Simulation summary

formula & case & functional & remark & segregation energy from a substitutional site in bulk NiAl (negative if bound) [eV] \\
\hline
S substituting for Al at the Σ7 (321)[-111] symmetric tilt grain boundary in CsCl-type NiAl & substituting for Al 0.5 Å from the boundary plane, one solute atom per 0.92 nm² & r2SCAN meta-GGA & not checked against measurements & -1.18 \\